We ran HSE on a Ge dangling bond (backed by three Ge) with added SH near the interface of HfO2 on Ge(001) (0.6 Å into the Ge from interface 2, the lower (001) face of Ge against HfO2) (remark: one site in one model; the site was built around H, so may be tight; a lower structure may be missing; the passivant also bonds to other atoms; includes a wider rearrangement of the stack; a nearby site is lower; a lower state of another sort isn't counted; its depth differs with its charge; not checked against measurements) and found that its BE relative to a free SH radical (positive = bound), charge state 0 initial and final is 3.09 eV, its energy released on binding a free SH radical, E_F at the VBM of Ge is 3.05 eV, its passivation energy relative to a free SH radical (positive for binding), mid-gap Fermi level in Ge is 2.72 eV and its E_b relative to an isolated SH radical (positive if bound), E_F at the conduction-band minimum of Ge is 2.39 eV.